HfZrO4 (Pc), F on O's site next to Y on Zr's site, polar orthorhombic phase, Hf and Zr in alternate (001) planes, charge -1, spin 1/2, on the O site with 1 Hf and 2 Zr at a mean 2.11 Å, about C1 symmetry, nucleus: Zr with 7 O at 2.07 to 2.22 Å, 3.33 Å from the atom with the most spin; DD-PBE0 on HSE06 geometries (remark: not checked against measurements; this charge is never the stable one; the sign means little, as η is near 1); quadrupole coupling eQVzz/h of ⁹¹Zr 11.8 MHz